Q: What does r2SCAN give for BaAgF6 (C2/m)?
A: The energy to give off F2 is 0.79 eV per molecule and the mass that the first step gives off as F2 is 5.3 %.

Task: estimate the r2SCAN+U result for Cs2FeF6 (I4/mmm, #139).
Answer: energy to give off F2 1.57 eV per molecule and mass that the first step gives off as F2 4.4 %

Q: What does r2SCAN give for K2PdF4 (C2/m, #12)?
A: The energy to give off F2 is 4.99 eV per molecule and the mass that the first step gives off as F2 is 14.6 %.

Q: What does PBE give for PdTiF8 (Imm2, #44) (species: F2)?
A: The energy to give off F2 is 1.78 eV per molecule and the mass that the first step gives off as F2 is 6.2 %.

Q: What does r2SCAN give for Li2PbF6 (P-31m, #162)?
A: The energy to give off F2 is 3.36 eV per molecule and the mass that the first step gives off as F2 is 8.9 %.

Q: What does r2SCAN give for CsLi2Ba2MgF9 (P6_3/mmc, #194) (species: F2)?
A: The energy to give off F2 is 11.58 eV per molecule and the mass that the first step gives off as F2 is 2.3 %.

Task: estimate the r2SCAN+U result for CsKVF7 (Pmmn, #59) (remark: the crystal is unstable).
Answer: energy to give off F2 1.77 eV per molecule

Q: What does r2SCAN give for NaPdF5 (C2/c)?
A: The energy to give off F2 is 1.76 eV per molecule and the mass that the first step gives off as F2 is 4.2 %.

Task: estimate the r2SCAN+rVV10 result for NaAgF4 (I4/mcm, #140).
Answer: energy to give off F2 2.89 eV per molecule and mass that the first step gives off as F2 9.2 %

Task: estimate the r2SCAN+U result for HgCrF5 (C2/c).
Answer: energy to give off F2 4.29 eV per molecule and mass that the first step gives off as F2 5.5 %

Task: estimate the r2SCAN+U result for Na2CoF6 (P-31m, #162).
Answer: energy to give off F2 1.25 eV per molecule and mass that the first step gives off as F2 8.7 %

Q: What does r2SCAN give for LaAgF4 (P4/mmm, #123)?
A: The energy to give off F2 is 3.95 eV per molecule and the mass that the first step gives off as F2 is 1.8 %.

Task: estimate the r2SCAN result for SrCuF4 (I4/mcm, #140) (species: F2).
Answer: energy to give off F2 5.61 eV per molecule and mass that the first step gives off as F2 16.7 %

Q: What does r2SCAN give for BaPdF6 (R-3m, #166)?
A: The energy to give off F2 is 3.99 eV per molecule and the mass that the first step gives off as F2 is 10.6 %.

Q: What does r2SCAN give for ZnRhF7 (Imma, #74)?
A: The energy to give off F2 is 1.47 eV per molecule and the mass that the first step gives off as F2 is 6.3 %.